Calculations on the reaction 5 MoO2Br2(g) + 4 Si2Cl6(g) + 17 H2(g) → Mo5Si3(s) + 5 SiBr2Cl2(g) + 14 HCl(g) + 10 H2O(g) with optB88-vdW//rev-vdW-DF2 (remark: this method missed its lab check, putting depositions too far uphill) yield a ΔE<sub>rxn</sub> (electronic) of 5.71 eV, a ΔG at 200 °C with each gas at 1 bar of 4.55 eV, a ΔG at 300 °C with each gas at 1 bar of 3.95 eV and a ΔG at 400 °C with each gas at 1 bar of 3.39 eV.
Calculations on the reaction Co(iPr-dad)2(g) + SiH3N(CH3)2(g) → CoSi(s) + 2 CH3CH(CH3)NCCHNC(CH3)CH3(g) + CH3NCH2(g) + 4 H2(g) (iPr-dad: 1,4-diisopropyl-1,4-diazabutadiene) with r2SCAN+rVV10//rev-vdW-DF2 (remark: this method missed its lab check, putting depositions too far uphill) yield a ΔE<sub>rxn</sub> (electronic) of 4.76 eV, a ΔG at 200 °C with each gas at 1 bar of 0.43 eV, a ΔG at 300 °C with each gas at 1 bar of -0.31 eV and a ΔG at 400 °C with each gas at 1 bar of -1.06 eV.